Within r2SCAN on HSE06 geometries, the complex formed by a Ge substitutional on Si and a C-site vacancy in 4H-silicon carbide (polytype: 4H, defect charge: +1, total spin: 1/2, Si site: hexagonal, C site: quasi-cubic, approx. defect point group: Cs) is found to have a total spin-up minus spin-down population of the C atoms of 0.29 electrons, a total spin-up minus spin-down population of the Ge atoms of 0.14 electrons and a total spin-up minus spin-down population of the Si atoms of 0.56 electrons.
Bis(ethylcyclopentadienyl)ruthenium adsorbed on a full inhibitor layer of butanethiol (bound by BuSH + OH* → C4H9S* + H2O; 2.7 per nm²), less one molecule per cell, on a-TiO2 with an OH site density of 4.1 sites/nm² (slab cell with a surface area of 1.46 nm²) was studied in HSE06-D3(BJ)//r2SCAN+rVV10 (remark: not checked against measurements; one patch of a glass that a learned potential made), where its adsorption energy for molecular (undissociated) adsorption, negative if favorable equals -0.94 eV.